Calculations on substitutional niobium on the hafnium site adjacent to substitutional aluminum on the hafnium site in monoclinic HfO$_2$ (charge +1, spin 1/2, about C1 symmetry, nucleus: Nb with 7 O at 1.94 to 2.27 Å, part of the defect, 4.04 Å from the atom with the most spin) with HSE (remark: not checked against measurements; a lower, rearranged state exists) yield a nuclear quadrupole coupling constant for niobium-93 of -84.7 MHz and an asymmetry of the EFG tensor of 0.72.
Calculations on substitutional niobium on the tin site adjacent to substitutional gallium on the tin site in tetragonal rutile SnO$_2$ (charge +1, spin 1/2, about Cs symmetry, nucleus: Nb with 6 O at 1.86 to 2.09 Å, part of the defect, 4.81 Å from the atom with the most spin) with DD-PBE0 on HSE06 geometries (remark: not checked against measurements) yield a nuclear quadrupole coupling constant for niobium-93 of 49.7 MHz.
Calculations on substitutional strontium on the zirconium site adjacent to substitutional niobium on the zirconium site in monoclinic ZrO$_2$ (charge 0, spin 1/2, about C1 symmetry, nucleus: Nb with 7 O at 1.83 to 2.30 Å, part of the defect, 3.92 Å from the atom with the most spin) with PBEsol on HSE06 geometries (remark: not checked against measurements; this charge is never the stable one; the sign means little, as η is near 1) yield a nuclear quadrupole coupling constant for niobium-93 of 85.6 MHz.
With HSE, we obtain for Nb on Si's site in zinc-blende SiGe (F-43m) (an ordered alloy, charge 0, spin 1/2, about D2d symmetry, nucleus: Nb with 4 Ge at 2.54 Å, part of the defect and with the most spin) (remark: not checked against measurements) a nuclear quadrupole coupling constant for niobium-93 of -49.8 MHz and an asymmetry of the EFG tensor of 0.00.